Calculated properties

Compound, Space group, Case, Functional, Remark, Result
Hg6Se4TeS, No. 8, -, PBEsol, -, calculated density 7.981 g/cm^3; nearest-neighbor distance averaged over all atoms 2.624 Å; a-axis lattice constant 22.57 Å; unit-cell parameter b 4.355 Å; cell length c 7.529 Å; β (conventional cell) 109.3 deg
SrSi2 (strontium disilicide), No. 186, -, PBEsol, -, "elastic tensor component C33 105.6 GPa; elastic tensor component C44 41.71 GPa; ħω_p,ab 2.419 eV; Drude ħω_p (c-axis component) 2.301 eV; mean ρ0 × λ over crystal directions 53.32 10⁻¹⁶ Ω m²; ρ0λ within the basal plane 50.64 10⁻¹⁶ Ω m²"
La2Ge2Se, No. 166, -, r2SCAN, -, a-axis lattice constant 4.355 Å; cell length c 23.81 Å; calculated density 6.393 g/cm^3; nearest-neighbor distance averaged over all atoms 2.900 Å; shortest La–neighbor distance in the first coordination shell 3.147 Å; largest La–ligand distance in the first coordination shell 3.349 Å
SnFe3Ge2, No. 191, -1.5% uniaxial strain along [11-20], r2SCAN, without LO-TO splitting, highest optical phonon frequency at Γ 315 cm-1
BaRhCoAs2, F222, -, PBEsol, -, D(E) averaged from about 0.4 eV below to about 0.4 eV above EF 0.753 states/eV per atom; highest Gamma-point phonon wavenumber of the calculated cell 281.6 cm-1
Ca2AsP3N8, P1, -, r2SCAN, -, atomic volume 12.2 Å3/atom
ScSnTe, No. 129, at 4 GPa, HSE06, -, calculated band-gap energy 0.00 eV
Cu3SbSe4, No. 215, on the lattice of Cu3AsSe4, HSE06, -, D(E) averaged from about 0.2 eV below to about 0.2 eV above EF 0.126 states/eV per atom
NbRu3RhAl3, Amm2, -, BLYP, -, ΔHf -0.73 eV/atom
CaPb2SnTe4, P4/mmm, -, r2SCAN, -, lowest zone-center optical phonon frequency (negative if imaginary) -42.74 cm-1
NiSn2Pb2, No. 71, -, HSE06, doubtful: the cell and its end members may not have kept one structure, alloy formation enthalpy from the I4/mmm parent compounds NiSn4 and NiPb4 -2.360 meV atom⁻¹
BaAs2Bi, No. 12, -, PBEsol, -, bulk modulus B 32 GPa